Calculated properties

Compound & Space group & Case & Method & Remark & Result \\
\hline
La3AuAg3 & Imm2, No. 44 & - & OFR2 & - & DOS near EF (about ±0.2 eV) 0.918 states/eV per atom \\
RuNi4Al5 & P4/m, No. 83 & (110) surface, 13.6 Å thick layer & r2SCAN meta-GGA & - & DOS near EF (about ±0.2 eV) 0.434 states/eV per atom \\
PdZn8 & I4/mmm & (110) surface, 11.5 Å film & BEEF-vdW & - & DOS near EF (about ±0.2 eV) 0.326 states/eV per atom \\
Zr2PtGe2 & P4/mbm, No. 127 & - & r2SCAN+SOC & - & DOS near EF (about ±0.2 eV) 0.470 states/eV per atom \\
PtNi2CuAl2 & P4mm, No. 99 & (110) surface, 8.2 Å thick layer & r2SCAN-L & - & DOS near EF (about ±0.2 eV) 0.535 states/eV per atom \\
LaCuGa & P-62m, No. 189 & (10-10) surface, 6.1 Å thick layer & BEEF-vdW & - & DOS near EF (about ±0.2 eV) 0.890 states/eV per atom \\
TaWMoSe6 & Cm & - & r2SCAN+D3(BJ) & - & DOS near EF (about ±0.2 eV) 0.359 states/eV per atom \\
La3Ir & - & (100) film, about 11 Å thick, with Y for the outermost La & HSE06 hybrid DFT & - & DOS near EF (about ±0.2 eV) 0.962 states/eV per atom \\
Sc3As2Se & Immm, No. 71 & - & optB88-vdW & - & DOS near EF (about ±0.2 eV) 0.338 states/eV per atom \\
NbSnSe4 & C2/m & sheet, 1 layer & DFT-LDA & - & DOS near EF (about ±0.2 eV) 0.503 states/eV per atom \\
FeRh2Ge & - & (100)-oriented film, approximately 8 Å thick, indexed in the ordered unit cell, with Mn on the outermost Fe sites & HSE06 hybrid DFT & - & DOS near EF (about ±0.2 eV) 0.371 states/eV per atom; spin polarisation near the Fermi level -11.27 %; highest spin magnetic moment among all atomic sites 4.477 μB \\
CaNbRh2 & P4/mmm & (110) surface, 6.7 Å film & HSE06 hybrid DFT & - & DOS near EF (about ±0.2 eV) 0.572 states/eV per atom \\
Y2Pt4InAl & P-3m1 & (10-10) surface, 11.5 Å film & WC & - & DOS near EF (about ±0.2 eV) 0.511 states/eV per atom \\
Mn3Fe & I4/mmm, No. 139 & (100) surface, 5.2 Å thick layer & DFT (PBEsol) & doubtful & DOS near EF (about ±0.2 eV) 1.323 states/eV per atom; spin polarisation near the Fermi level 0.64 %; highest spin magnetic moment among all atomic sites 2.769 μB \\
MgHfBi & P4/nmm, No. 129 & (100) surface, 4.3 Å thick layer & HSE06 hybrid DFT & - & DOS near EF (about ±0.2 eV) 0.812 states/eV per atom \\
TiZn3 & - & (0001)-oriented film, thickness ≈ 8 Å, Cd substituted for the outermost Zn & r2SCAN meta-GGA & - & DOS near EF (about ±0.2 eV) 0.482 states/eV per atom; spin polarisation near the Fermi level 30.60 %; highest spin magnetic moment among all atomic sites 1.369 μB \\